compound & system & method & remark & surface excess stress per side of the slab, parallel to the 5.01 Å cell axis (negative if compressive) [N/m] & surface excess stress per side of the slab, at right angles to the 5.01 Å cell axis (negative if compressive) [N/m] & magnitude of the excess shear stress per face along the 5.01 Å cell edge [N/m] \\
\hline
free-standing (001) slab of polar orthorhombic (Pca21) HfO₂ with 6 cation layers & bulk polarization along c, both surfaces with 2 NH₃ adsorbed apiece per 26 Å² cell, surface polarity assigned as cleaved & r²SCAN+rVV10 & not checked against measurements; the film left that phase as it relaxed, and what it became depends on the search & -10.25 & -3.77 & 0.01 \\